PBEsol predicts that Re substituting for Sn in Ruddlesden-Popper Ba2SnO4 (I4/mmm) (1 in 5) (remark: doubtful: differences from other cells or methods may come from unequal k-meshes, smearings or other settings) has a largest spin moment on one atom of 1.539 μB.

HSE06 gives Hf substituting for Sn in rock-salt SnSe (Fm-3m) (3.7% Hf) a largest spin moment on one atom of 0.000 μB.